First-principles data

## hexagonal Al5Rh2 (P6_3/mmc, #194)
optB88-vdW//rev-vdW-DF2 results
remark: not checked against measurements
free energy of formation at 200 °C from harmonic phonons: -0.733 eV atom⁻¹
free energy of formation at 300 °C from harmonic phonons: -0.730 eV atom⁻¹
free energy of formation at 400 °C from harmonic phonons: -0.727 eV atom⁻¹

## beta-N4Si3, v_N center, N site with 3 Si ligands, mean bond length 1.73 Å, net spin moment 0 μB when the charge is +3 and 1 μB when it is +2
HSE06 results
remark: one charge is never the lowest (negative U); such values missed their lab check
relaxation energy in charge state +3, from the equilibrium geometry of charge state +2: 1.77 eV
Huang–Rhys factor S for relaxation in charge state +3 from the geometry of charge state +2: 57
effective phonon energy ħΩ in charge state +3, along the +3/+2 configuration coordinate: 28 meV
relaxation energy in charge state +2, from the equilibrium geometry of charge state +3: 2.05 eV
Huang–Rhys factor S for relaxation in charge state +2 from the geometry of charge state +3: 53
effective phonon energy ħΩ in charge state +2, along the +3/+2 configuration coordinate: 36 meV

## the reactant complex of the gas-phase protolysis AlF3 + H2O2 → Al(OOH)F2 + HF, singlet
PBE0-D3(BJ)//ωB97X-D3(BJ) results
remark: not checked against measurements
enthalpy change from the free reactants at 298 K: -115.3 kJ mol⁻¹

## β-Ga2O3 (C2/m), Cl on O's site, charge +1, on the O site with 3 Ga at 1.84 to 1.94 Å
r²SCAN results
remark: such values missed their lab check
initial-state O 1s core-level shift (CLS, binding-energy scale) from pristine bulk for one atom in the shell 3.1 Å from the defect center, higher in value of the shell's 2 site classes: 0.50 eV

## amorphous In-Ga-Zn-O (In:Ga:Zn = 2:1:1), In atom (bonded to 5 O; 2.85 Å from the defect) at interstitial H (charge -1; as a hydroxyl; nearest metals Zn at 2.4 Å, Zn at 2.5 Å, In at 2.6 Å, In at 2.8 Å and In at 3.0 Å)
HSE06 on r2SCAN geometries results
remark: such values missed their lab check, which had only other elements; a learned potential made the glass; metals trap two of the electrons, and in HSE06 such forms are almost never as stable as charge +1
¹¹⁵In NQCC (C_Q): 126 MHz

## CHCHCCH(ads) on Al-terminated CuAl2(001), θ phase
rev-vdW-DF2 results
closest C(ads)–Al(surf) contact: 1.98 Å
length of the longest C-H bond within the adsorbed species: 1.11 Å
longest C-C bond length in the adsorbate: 1.47 Å

## non-crystalline In-Zn oxide of metal composition In:Zn = 1:2, O atom (of a hydroxyl; neighbours Zn at 2.05 Å (which has 4 O), Zn at 2.23 Å (4 O), In at 2.29 Å (6 O), Zn at 2.44 Å (5 O); H at 0.972 Å; 0.97 Å from the defect) at interstitial H (charge +1; as a hydroxyl; nearest metals Zn at 2.4 Å, Zn at 2.6 Å, Zn at 2.6 Å, In at 2.7 Å and Zn at 2.8 Å)
HSE06 ΔSCF on r2SCAN geometries results
remark: a learned potential made the glass; without the cell's charged background, about 0.2 eV higher per unit of positive charge
ΔBE(O 1s) relative to the O mean in the defect-free film: 2.16 eV

## a-SiO2 with F coverage of 4.1 nm⁻², surface Si atom (bonded to 4 O; 2.1 Å below the surface's top heavy atom; one of 2 alike)
PBEsol ΔSCF on r2SCAN+rVV10 geometries results
remark: its lab check passed, but had no case like this; one small patch, and a learned potential made the glass; the surface is metastable, as it has a lower form
Si 2p3/2 binding energy (referenced to the vacuum level, calibrated to one measured line): 109.39 eV
Si 2p3/2 chemical shift referenced to the substrate's own Si 2p3/2 line: 0.14 eV

## gas-phase CO⁺ formation via e⁻ + HfF4(CO) → HfF4 + CO⁺ + 2e⁻
PBE0-D3(BJ)//ωB97X-D3(BJ) results
remark: not checked against measurements
thermochemical threshold at 0 K: 14.27 eV

## MFM capacitor at V = 0 (film: Pca21 Hf0.5Zr0.5O2 (001), both electrodes: Mo (110)), single-domain ordered alloy film of 8 cation planes, atomically sharp contacts to bcc molybdenum strained to match it, P with respect to cubic fluorite, 1/6 additional oxygen per outermost cation at the upper contact, polarized toward that contact
HSE06 band edges on the r2SCAN+rVV10 line-up results
remark: this method missed its lab check
electron SBH at the interface on the tail side of the polarization vector: 2.07 eV
φBn at the interface where P points from the film into the electrode: 1.96 eV
hole barrier Φh at the interface with negative bound polarization charge: 3.71 eV
hole barrier Φh at the interface with positive bound polarization charge: 3.82 eV

## amorphous InGaZnO4 surface with an OH density of 6.9 nm⁻², reaction O-GaEt2* + H2O → O-GaEt(OH)* + C2H6 (co-reactant's ligand exchange; following O-H* + GaEt3 → O-GaEt2* + C2H6; the grafted Ga is bonded to two O of the surface), surface supercell of 1.16 nm²
r2SCAN+rVV10 results
remark: one patch of a glass that a learned potential made
R(H-C) in the transition-state geometry, new bond: 1.33 Å
R(Ga-O) in the transition-state geometry, new bond: 3.05 Å
transition-state interatomic distance of the O–H bond broken in the reaction: 1.33 Å
transition-state interatomic distance of the Ga–C bond broken in the reaction: 2.25 Å
lower bound on the TS imaginary frequency: 1011 1/cm

## gaseous AgO, name: silver monoxide
ωB97M-V without VV10//ωB97X-D3(BJ) results
remark: not checked against measurements
mean electronic polarisability at zero frequency: 4.59 Å3

## amorphous In-Ga-Zn-O (In:Ga:Zn = 1:1:4), O atom (neighbours Ga at 1.87 Å (which has 4 O), Zn at 2.04 Å (4 O), In at 2.18 Å (5 O), Zn at 2.23 Å (5 O)), melt-quench model no. 3, without defects, 1 eV smearing, energy calibration from the experimental ZnO peak position
r2SCAN with half a core hole results
remark: such values missed their lab check; a learned potential made the glass
X-ray absorption onset E_onset at the O K edge (0.25 Mb criterion): 532.13 eV
O K-edge XAS centroid (528–548 eV): 538.93 eV
O K-edge XAS peak position (1st of 4 peaks): 534.2 eV
energy of the 2nd of 4 peaks in the O K-edge XANES: 536.3 eV
photon energy at the 3rd of 4 O K-edge absorption maxima: 537.6 eV
O K-edge XAS peak position (4th of 4 peaks): 544.9 eV

## clean W(110) surface, reaction WCl5 → WCl4* + Cl* at a full inhibitor layer of acetic acid (bound by AcOH → C2H3O2* + ½ H2; 7.4 per nm²), less one molecule per cell,, surface cell area 1.48 nm², p = 10 Pa
transition-state theory on rev-vdW-DF2//r2SCAN+rVV10 results
remark: not checked against measurements; each molecule is taken to wait as the bound ion; the adsorbed precursor is ionized, so this holds only at about one per cell; the inhibitors move aside, over an unknown barrier; the product can fall back, so it assumes a further step that takes 1 s; with estimated vibrations
lg(r_net / s⁻¹) per site, competing pathways excluded, T = 250 °C: -13.0
lg(r_net / s⁻¹) per site, competing pathways excluded, T = 400 °C: -13.2
lg(r_net / s⁻¹) per site, competing pathways excluded, T = 550 °C: -13.3

## antipolar orthorhombic (Pbca) Hf0.5Zr0.5O2 with Ti on 6.25% of the cation sites, clamped to the polar phase's (001) plane at +1% biaxial strain, in its own lowest orientation, one quasi-random Hf15Zr15Ti2O64 cell
r2SCAN+rVV10 results
remark: not checked against measurements
relative energy with respect to the ferroelectric Pca2_1 film: -13.8 meV per formula unit

## GaN (wurtzite), Ca content 8.33% and Si content 8.33% of cation sites, fully relaxed, single Ga40Ca4Si4N48 SQS, single domain
r2SCAN+rVV10 results
remark: this method missed its lab check
d33 piezoelectric coefficient: 3.4 pm/V
d31 piezoelectric coefficient: -1.7 pm/V
d15 piezoelectric coefficient: -4.2 pm/V
film piezoelectric modulus d33,f under substrate clamping, along c: 2.33 pm/V